At the PBEsol+D3(BJ)-ATM level, Sr3Ta2TiO9 (P-3m1) shows a wavenumber of the lowest-lying optical phonon at the Brillouin zone centre (negative if imaginary) of 92.63 1/cm.
At the HSE06 hybrid DFT level, Ca2YSe3 (P-3m1) shows a wavenumber of the lowest-lying optical phonon at the Brillouin zone centre (negative if imaginary) of 93.04 1/cm.
According to PET-OMAD-S (machine-learned potential), CoPdS3 (R3c) has a wavenumber of the lowest-lying optical phonon at the Brillouin zone centre (negative if imaginary) of 148.0 1/cm.
According to EAM (force field), Pt2NiAl3 (P-4m2) has a wavenumber of the lowest-lying optical phonon at the Brillouin zone centre (negative if imaginary) of 20.62 1/cm.